First-principles data

## C15 HfZn2, neutral Hf vacancy defect (VHf), calculated in a cell of 24 atoms
PBE results
remark: doubtful
electronic density of states near the Fermi level (within about 0.4 eV): 0.727 states/eV per atom

## Cd2Zn2SnGeO8 (space group Pmm2)
PBEsol results
theoretical electronic band gap: 0.58 eV

## CdHfCl6 (space group R3), sheet, 1 layer
LDA results
ionization energy: 8.13 eV

## HfZrGe2O8 (space group C2), In-on-Ge substitution (InGe) (site 1 of 2), sublattice concentration 1/4
PBEsol results
remark: doubtful: it relaxed to a cell whose proportions differ from the given one's by over 8%
substitution energy E_sub: 2.97 eV

## cadmium mercury sulfide (CdHgS2) (space group P3m1), neutral S interstitial (S_i), 36-atom supercell, elemental reference states
PBEsol results
ΔE_f: 1.23 eV

## In5PAs2Sb2 (space group R3m)
PBE results
B_0: 44 GPa

## Hf4N3 (space group I4/mmm), (100) surface, 9.0 Å film
PBEsol results
electron work function: 2.86 eV

## Ga2SeS (space group R3m), Te-on-S substitution (TeS), sublattice concentration 1/7
r2SCAN+D3(BJ) results
theoretical widest band gap in the vicinity of the Fermi level: 1.453 eV
theoretical HOMO-LUMO gap: 1.453 eV